DFT results

Within r²SCAN+rVV10, SiB2CS2 [P3m1] is found to have a formation energy of -0.42 eV/atom.

Y2PtAs2 (yttrium platinum arsenide) [P63mc] was studied in r2SCAN, where its formation energy equals -1.52 eV/atom.

Zr2AuIn2 [P-4m2] was studied in r2SCAN, where its formation energy equals -0.53 eV/atom.

Within r2SCAN, MoCu3 intermetallic [P-1] is found to have a formation energy of 0.04 eV/atom.

CrSb2O7 [C2/c] was studied in r²SCAN+U+rVV10, where its formation energy equals -1.67 eV/atom.

Cu2Ta2Se5 (copper tantalum selenide) [P2] was studied in r²SCAN+rVV10, where its formation energy equals -0.66 eV/atom.

Within r2SCAN, AlGe2MoN5 [Imm2] is found to have a formation energy of -0.60 eV/atom.

Sr3CuNbN4 (strontium copper niobium nitride) [P21/c] (non-spin-polarized) was studied in r2SCAN, where its formation energy equals -1.04 eV/atom.

Ag3B7O13Cl [F-43c] was studied in HSE06, where its formation energy equals -1.85 eV/atom.

Mn4Tl3As4 (manganese thallium arsenide) [I4/mmm] was studied in r2SCAN, where its formation energy equals -0.30 eV/atom.

MgTa2Mn [P4/nmm] was studied in r2SCAN, where its formation energy equals -0.02 eV/atom.

Within r²SCAN+U, Mg12Cd2Zn4Ni3O21 [Cm] is found to have a formation energy of -2.33 eV/atom.